gaseous ZrF4(py)⁺, doublet, in loosely held pieces, cation of: tetrafluoro(pyridine)zirconium by ωB97X-D3(BJ) => d_min(Zr–F) 1.884 Å, r(Zr-N) 3.767 Å
gaseous ZrF4(OMe2) by PBE0-D3(BJ) => r_min(Zr–F), centre to ligand 1.902 Å, maximum centre–ligand Zr–F bond distance 1.913 Å, Zr-L bond length (L bound through O) 2.370 Å, IAO atomic charge at the Zr centre 1.93 e, Bader charge of the central Zr atom 2.80 e
gaseous [ZrF4]2 by PBE0-D3(BJ) => r_min(Zr–F), centre to ligand 1.883 Å, maximum centre–ligand Zr–F bond distance 2.205 Å, IAO atomic charge at the Zr centre 1.96 e, Bader charge of the central Zr atom 2.82 e, separation of the two central atoms 3.535 Å
gaseous ZrF4⁺, doublet, cation of: zirconium tetrafluoride by ωB97X-D3(BJ) => minimum center–ligand bond length r(Zr–F) 1.842 Å, largest Zr–F separation between centre and ligand 2.021 Å, smallest angle subtended at zirconium by two bonded fluorine atoms 59 °, largest fluorine–zirconium–fluorine bond angle 118 °